- CoPd2Pt [No. 123]: r2SCAN 3d orbital population per Co atom (occupied states) 7.6, centroid of the occupied Co 3d PDOS (E_F = 0) -2.76 eV, 4d orbital population per Pd atom (occupied states) 9.3, centroid of the occupied Pd 4d PDOS (E_F = 0) -3.11 eV, 5d orbital population per Pt atom (occupied states) 9.0, centroid of the occupied Pt 5d PDOS (E_F = 0) -2.91 eV
- Sc3Pd12Al [No. 123]: r2SCAN 3d orbital population per Sc atom (occupied states) 1.7, centroid of the occupied Sc 3d PDOS (E_F = 0) -2.57 eV, 4d orbital population per Pd atom (occupied states) 9.3, centroid of the occupied Pd 4d PDOS (E_F = 0) -2.76 eV, 3p orbital population per Al atom (occupied states) 1.9, centroid of the occupied Al 3p PDOS (E_F = 0) -3.94 eV
- Hf3Ni4Bi4 [No. 121]: r2SCAN 6p orbital population per Bi atom (occupied states) 3.6, DOS-weighted average of E − E_VBM over occupied Bi 6p states -3.13 eV
- thallium fluoroberyllate [No. 62]: r2SCAN 6s orbital population per Tl atom (occupied states) 1.8, DOS-weighted average of E − E_VBM over occupied Tl 6s states -1.66 eV, 6p orbital population per Tl atom (occupied states) 0.4, DOS-weighted average of E − E_VBM over occupied Tl 6p states -3.00 eV, 2p orbital population per F atom (occupied states) 5.6, DOS-weighted average of E − E_VBM over occupied F 2p states -2.61 eV
- Y2MgS4 [No. 36]: r2SCAN 4d orbital population per Y atom (occupied states) 1.7, 3p orbital population per S atom (occupied states) 4.9, DOS-weighted average of E − E_VBM over occupied S 3p states -2.10 eV
- Ag3Al [I4/mmm]: r2SCAN 4d orbital population per Ag atom (occupied states) 9.8, centroid of the occupied Ag 4d PDOS (E_F = 0) -5.28 eV, 3p orbital population per Al atom (occupied states) 2.6, centroid of the occupied Al 3p PDOS (E_F = 0) -3.46 eV
- yttrium scandate [No. 148]: r2SCAN 4d orbital population per Y atom (occupied states) 1.2, DOS-weighted average of E − E_VBM over occupied Y 4d states -2.03 eV, 3d orbital population per Sc atom (occupied states) 1.2, DOS-weighted average of E − E_VBM over occupied Sc 3d states -1.94 eV, 2p orbital population per O atom (occupied states) 5.0, DOS-weighted average of E − E_VBM over occupied O 2p states -1.40 eV
- EuMoO4F [P21/c]: r2SCAN 2p orbital population per O atom (occupied states) 4.7, DOS-weighted average of E − E_VBM over occupied O 2p states -2.04 eV, 2p orbital population per F atom (occupied states) 5.5, DOS-weighted average of E − E_VBM over occupied F 2p states -2.56 eV
- AgHgAsS3 [No. 9]: r2SCAN 4d orbital population per Ag atom (occupied states) 9.8, DOS-weighted average of E − E_VBM over occupied Ag 4d states -2.90 eV, 5d orbital population per Hg atom (occupied states) 9.9, DOS-weighted average of E − E_VBM over occupied Hg 5d states -6.54 eV, 4s orbital population per As atom (occupied states) 1.8, DOS-weighted average of E − E_VBM over occupied As 4s states -10.31 eV
- Tl3OAt [P63/mmc]: r²SCAN+rVV10 6p orbital population per At atom (occupied states) 5.1, DOS-weighted average of E − E_VBM over occupied At 6p states -2.00 eV
- KCuPaSe3 [No. 63]: r²SCAN+rVV10 3p orbital population per K atom (occupied states) 6.0, DOS-weighted average of E − E_VBM over occupied K 3p states -14.72 eV, 3d orbital population per Cu atom (occupied states) 9.7, DOS-weighted average of E − E_VBM over occupied Cu 3d states -2.80 eV, 6d orbital population per Pa atom (occupied states) 2.5, 5f orbital population per Pa atom (occupied states) 1.9
- Mg2FeF6 [No. 136]: r²SCAN+U 3d orbital population per Fe atom (occupied states) 6.1, DOS-weighted average of E − E_VBM over occupied Fe 3d states -3.23 eV, 2p orbital population per F atom (occupied states) 5.8, DOS-weighted average of E − E_VBM over occupied F 2p states -5.26 eV
- Ca2Ag4ZnGa3 [No. 115]: r2SCAN 4p orbital population per Ga atom (occupied states) 2.8, centroid of the occupied Ga 4p PDOS (E_F = 0) -2.44 eV
- YHfCu6 [No. 25]: r2SCAN 4d orbital population per Y atom (occupied states) 2.4, centroid of the occupied Y 4d PDOS (E_F = 0) -2.51 eV, 5d orbital population per Hf atom (occupied states) 3.4, centroid of the occupied Hf 5d PDOS (E_F = 0) -2.55 eV, 3d orbital population per Cu atom (occupied states) 9.7, centroid of the occupied Cu 3d PDOS (E_F = 0) -3.25 eV
- YAlTeO6 [No. 163]: r2SCAN 4d orbital population per Y atom (occupied states) 1.0, DOS-weighted average of E − E_VBM over occupied Y 4d states -2.64 eV, 3p orbital population per Al atom (occupied states) 0.6, DOS-weighted average of E − E_VBM over occupied Al 3p states -3.40 eV, 5s orbital population per Te atom (occupied states) 0.7, DOS-weighted average of E − E_VBM over occupied Te 5s states -8.84 eV
- Sc4NiPt2Ag [No. 166]: r2SCAN 3d orbital population per Sc atom (occupied states) 1.9, centroid of the occupied Sc 3d PDOS (E_F = 0) -2.51 eV, 3d orbital population per Ni atom (occupied states) 8.9, centroid of the occupied Ni 3d PDOS (E_F = 0) -1.88 eV, 5d orbital population per Pt atom (occupied states) 9.0, centroid of the occupied Pt 5d PDOS (E_F = 0) -3.92 eV